Simulation summary

formula  case  theory  remark  result
CO2 bound to hydroxylated monoclinic HfO2(001), areal density of bridging OH 7.6/nm²  intact molecule, surface coverage 0.95 nm^-2  RPBE-D3//r2SCAN+rVV10  not checked against measurements; a bond of the surface opens  adsorption energy, defined as E(adsorbate/surface) − E(surface) − E(free adsorbate) -0.06 eV
decomposition of N2H4* to NH2NH* + H* over Ir(211) in the presence of coadsorbed cyclopentadienyl (Cp) at 1.6 nm⁻²  slab cell with a surface area of 1.82 nm²  optB88-vdW//rev-vdW-DF2  the same calculation in rev-vdW-DF2 missed its lab check on clean surfaces' barriers; any barrier to entering the layer is left out  saddle-point energy with respect to the gaseous reactant -0.98 eV
bare Cu2O(111)  reaction TiCl4 → TiCl3* + Cl* (dissociative adsorption), A_cell = 1.24 nm²  rev-vdW-DF2//r2SCAN+rVV10  not checked against measurements; includes a rearrangement of the surface; other bonds change too  pre-reaction adsorption energy (negative = energetically favorable) -2.75 eV
the gas-phase oxidative addition NbHCp2 + CH3OH → NbH2(CH3O)Cp2  -  transition-state theory with Eckart tunneling on ωB97M-V//ωB97X-D3(BJ)  this method missed its lab check on rates; needs a change of spin, so may be far slower; may be far slower at low pressure  log10 of the HPL rate coefficient (cm³ molecule⁻¹ s⁻¹) on the singlet PES at 100 °C -19.4; log10 of the HPL rate coefficient (cm³ molecule⁻¹ s⁻¹) on the singlet PES at 200 °C -18.7; log10 of the HPL rate coefficient (cm³ molecule⁻¹ s⁻¹) on the singlet PES at 300 °C -18.1; log10 of the HPL rate coefficient (cm³ molecule⁻¹ s⁻¹) on the singlet PES at 400 °C -17.6
bare wurtzite ZnO(10-10)  ordered monolayer of the thiol C11H24OS (R-SH → RS* + H*, R = 11-hydroxyundecyl, H* on a surface anion)  rev-vdW-DF2  not checked against measurements; a small difference, which magnifies errors  energy change per molecule added on taking the packing density from 2.98 to 3.98 per nm² (negative if energy is released) -2.6 eV; energy change per molecule added on taking the packing density from 3.98 to 4.47 per nm² (negative if energy is released) -2.3 eV
amorphous In-Zn oxide (In:Zn = 1:2)  O atom (bonded to 3 In and 1 Zn; 2.92 Å from the defect) at an O vacancy with two H 4.3 Å away (charge 0; as two H on metals; the missing O was bonded to 4 In; the metals nearest to the vacant site are In at 2.2 Å, In at 2.7 Å, In at 2.7 Å, In at 2.9 Å and Zn at 3.0 Å)  HSE06 on r2SCAN geometries  such values missed their lab check; a learned potential made the glass; includes a lasting rearrangement of the glass  electric quadrupole coupling constant C_Q of the O-17 nucleus 2.75 MHz
a shorted capacitor of polar (Pca21) Hf0.5Zr0.5O2 (001) between W(110) electrodes  8 cation planes thick, ordered alloy, bcc W strained to fit the film, abrupt single-domain model, polarization counted from cubic fluorite, with Zr in place of all the outermost cations at its top interface, at the top electrode  PBEsol on r2SCAN+rVV10 geometries  the same calculation in r2SCAN+rVV10 missed its lab check; includes any change in the interface's bonding  electron barrier change ΔΦ_n upon polarization switching (away from the electrode minus toward it) -0.47 eV
reaction Ti(CH3CH(CH3)O)4* → Ti(CH3CH(CH3)O)3(CH3C(CH3)O)* + H* on Si-terminated C54-TiSi2(111) precovered with 2.8 CH3CH(CH3)O per nm²  slab cell with a surface area of 1.82 nm²  harmonic transition-state theory on r2SCAN+rVV10//rev-vdW-DF2  the same calculation in rev-vdW-DF2 missed its lab check on clean surfaces' barriers; the surface itself rearranges; the search may have missed a lower arrangement of the layer; may be too fast, as any rise to the separated fragments isn't counted  log10(k_1/s⁻¹), forward step, T = 200 °C -5.2; log10(k_1/s⁻¹), forward step, T = 300 °C -2.2; log10(k_1/s⁻¹), forward step, T = 400 °C 0.0; base-10 logarithm of the reaction probability per incident gas molecule at 300 °C, if not blocked by the layer -12.9
monoclinic Hf0.5Zr0.5O2 (P21/c) alloyed with Ba and Ta at 3.12% and 6.25% of the metal sites, respectively  σ = 0, single SQS configuration, Zr15Hf14Ta2BaO64  HSE06 on r2SCAN+rVV10 geometries  not checked against measurements  energy difference from the polar Pca2_1 phase, E − E(Pca2_1) -56.0 meV per formula unit
bare rutile TiO2(110)  ordered monolayer of the sulfonic acid C12H26O3S (R-SO3H → RSO3* + H*, R = dodecyl, H* on a surface anion), packing density 2.61 molecules/nm², 1 per supercell  rev-vdW-DF2  not checked against measurements; sensitive to the slab's thickness  average reaction energy per adsorbate (uncoated surface and gas as reference, negative = favourable) -3.03 eV; area-normalized reaction energy with respect to the uncoated substrate and the vapor (negative values favorable) -7.9 eV/nm²
Ta substituting for Ni at the Σ9 (221)[1-10] symmetric tilt grain boundary in CsCl-type NiAl  1.35 solute atoms per nm²  RPBE  not checked against measurements; a lower structure may exist  lowest segregation energy relative to the same kind of site in bulk NiAl (negative if bound) -1.20 eV
Al migration along the Σ9 (114)[1-10] symmetrical tilt grain boundary in fcc Cu  -  DFT-PBEsol  the same calculation in r2SCAN missed its lab check  Al_Cu–V_Cu pair migration barrier along [1-10] 0.65 eV; Al_Cu–V_Cu pair migration barrier along [22-1] 0.72 eV; E_m^[1-10] (Al interstitial/interstitialcy) 0.56 eV